r2SCAN predicts that Mo4ZrHfO16 (C2) (-0.5% biaxial strain parallel to (001)) has a mean atomic volume of 12.9 A^3/atom.

r2SCAN gives LiCr2IO6 (R3) a formation enthalpy of -1.63 eV/atom.

PBEsol gives AlCuCoTi (F-43m) (remark: without LO-TO splitting) a maximum zone-center phonon frequency (no LO-TO splitting) of 322 1/cm.

HSE06+D3 predicts that VS2H (R3m) (+3% uniaxial strain along [1-100], other dimensions held) has a computed minimum direct band gap of 2.740 eV, a harmonic mean of the directional hole effective masses of 1.265 m_e, an E(ε) − E(0) of 7.949 meV per atom and a uniaxial tensile stress (negative in compression) of 6.348 GPa.

MACE-MPA-0 (machine-learned potential) gives SnWCa4O8 (P4/mmm) a mean atomic volume of 14.0 A^3/atom.

PBEsol gives Ca2HFBr2 (P-4m2) (remark: doubtful: it relaxed to a cell whose proportions differ from the given one's by over 8%) a computed bandgap of 4.05 eV.

SevenNet-l3i5 (machine-learned potential) gives Sc2SiS (R-3m) a min. optical phonon freq. at Γ (imag. as negative) of 164.3 1/cm.

r2SCAN gives TiSc3N4 (P2/c) a computed bandgap of 0.00 eV.

M05 gives AlGeNO2 (Imma) a computed minimum direct band gap of 1.912 eV.

GAM predicts that Pd2Ag6Ru (Immm) (in the RuPd2Pt6 lattice) (remark: doubtful) has a magnetization M of 0.23 μB/atom.

r2SCAN gives CaBa2B6O12 (R-3) a computed minimum direct band gap of 6.052 eV.

LDA (VWN) predicts that CuAg7 (Fm-3m) has a computed bandgap of 0.00 eV.

r2SCAN predicts that Ga2BaTe4 (Cccm) (remark: doubtful) has a harmonic mean of the directional hole effective masses of 0.609 m_e.

r2SCAN+D3(BJ) gives C40H42 (P-1) (pressurized to 1 GPa) (remark: doubtful) a harmonic mean of the directional hole effective masses of 2.850 m_e.

rev-vdW-DF2 predicts that SnTi4Se6Te4 (P3m1) has an electronic DOS in a window of about ±0.4 eV centered on the Fermi energy of 0.523 states/eV per atom.

PBEsol predicts that Co2AgAl4 (R-3m) (no spin) has a lattice parameter along the a axis of 2.780 Å, a lattice parameter c of 43.02 Å, a crystallographic density Dx of 5.771 g/cc and an average nearest-neighbor distance of 2.474 Å.